Calculations on Sc2Zr3Zn2 (R3m) with PET-MAD-S 1.6 (machine-learned potential) yield a volume of 20.8 Å³ per atom.